DFT results

Task: estimate the r²SCAN + Boltzmann transport with a constant mean free path result for Hf2Ni (I4/mcm) (r2SCAN structure) (remark: this method missed its lab check; a component's sign depends on the scattering that is assumed; the bands' parts of the mean Hall coefficient nearly cancel, so unequal scattering could change even its sign).
Answer: low-field ordinary Hall constant at 295 K for a field applied along the a direction (positive if hole-like) 3.47 ×10⁻¹⁰ m³/C, low-field ordinary Hall coefficient R$_{H}$ at 295 K for B ∥ c 9.56 ×10⁻¹⁰ m³/C and ordinary Hall coefficient R$_{0}$ in the weak-field limit at 295 K, averaged over directions (negative for electron-like carriers) 5.50 ×10⁻¹⁰ m³/C

Q: What does r²SCAN+rVV10//rev-vdW-DF2 give for the reaction Hf(N(CH3)2)(NH3)* → Hf(NH3)* + N(CH3)2* on Hf/N-terminated HfN(100) (remark: the same calculation in rev-vdW-DF2 missed its lab check; the program warned about an electronic state)?
A: The forward activation barrier from the adsorbed reactant is 1.27 eV.

Q: What does HSE06 give for a P-for-O substitution in α-aluminum(III) oxide (#167) (charge-state-specific ground-state geometry) (remark: not checked against measurements)?
A: The transition level ε(-/0) measured from the VBM is 4.41 eV, the rate of change with pressure of E$_{T}$ − E$_{V}$ for the (0/-1) level is 18 meV/GPa and the d[E$_{C}$ − ε(0/-1)]/dP is 33 meV/GPa.

Task: estimate the PBEsol + Landauer transport result for the 94° ($\bar{1}$ $\bar{2}$ 1)/($\bar{3}$ $\bar{2}$ 5) asymmetric grain boundary in FeB-type TiSi (remark: the same calculation in r2SCAN missed its lab check on pure metals' clean boundaries).
Answer: AR 5.78 fΩ m², mean reflection coefficient for electrons arriving from the ($\bar{1}$ $\bar{2}$ 1) grain 59.2 %, mean reflection coefficient for electrons arriving from the ($\bar{3}$ $\bar{2}$ 5) grain 59.3 % and Landauer–Büttiker conductance per unit area 0.1026 ×10¹⁵ S/m²

Task: estimate the rev-vdW-DF2 result for the reaction Ni(CH2CHCH2)(Cp)* + H* → Ni(CH2CHCH2)* + CpH* on Si-terminated NiSi2(111) (remark: this method puts whole depositions too far uphill).
Answer: reaction energy with each species adsorbed separately -1.62 eV

Q: What does ωB97M-V//ωB97X-D3(BJ) give for the gas-phase dissociative ionization e⁻ + nPr → C2H4⁺ + CH3 + 2 e⁻ (parent molecule: propyl radical) (remark: not checked against measurements)?
A: The thermodynamic energy threshold E$_{thr}$ at 0 K is 11.25 eV.

Q: What does r2SCAN give for Al-terminated θ-CuAl2(110) with 8.0 O atoms per nm², deposited at random and annealed (mean of 2 samples, cut with its top layer 1.35 Å above the next (Al) layer, termination variant 1, 163 Å² surface cell) (remark: not checked against measurements)?
A: The k∥-conserving fraction of electron reflection is 0.39 and the fraction of electrons undergoing interband reflection is 0.41.

Q: What does PBE0-D3(BJ)/SMD//B3LYP-D4 with 12 explicit outer waters give for the aqueous equilibrium [VO2(H2O)4]⁺ + C2H4O2 ⇌ [VO2(C2H4O2)(H2O)3]⁺ + H2O (ligand, in any protonation state: acetate) (remark: not checked against measurements, and ωB97M-V/SMD's mean absolute error on binding constants is 1.8 log units)?
A: The log10 equilibrium constant (25 °C) is -0.3.